DFT results

[hybrid DFT (HSE06)] alpha-Al2O3 (R-3c), C on O's site next to N on O's site, charge +1, spin 1, about C1 symmetry, nucleus: Al with 5 O at 1.86 to 1.98 Å and 1 N at 1.96 Å, 2.76 Å from the atom with the most spin (remark: the ground state is unsure; the isotropic part lacks core polarization): smallest-magnitude principal component of A(²⁷Al) = 34.3 MHz, principal ²⁷Al hyperfine coupling of second-largest magnitude = 34.6 MHz, aluminum-27 A-tensor principal value with the largest magnitude = 43.3 MHz
[hybrid DFT (HSE06)] wurtzite AlN (P63mc), Al on N's site, charge +1, spin 3/2, about C3v symmetry, nucleus: Al with 4 N at 1.87 to 1.90 Å, 4.91 Å from the atom with the most spin, mean of 6 alike (remark: the isotropic part lacks core polarization): smallest-magnitude principal component of A(²⁷Al) = 3.42 MHz, principal ²⁷Al hyperfine coupling of second-largest magnitude = 3.50 MHz, aluminum-27 A-tensor principal value with the largest magnitude = 5.09 MHz